MgS3Y2 (I4/mmm, no. 139), (110) surface plane, 10.7-Å-thick slab / DFT (r2SCAN) / vacuum work function 2.3 eV
MoReS6Ti, neutral Mo_S (next to 1 Re and 2 Ti) in a sheet, supercell of 27 atoms / DFT (r2SCAN) (remark: doubtful) / vacuum work function 4.9 eV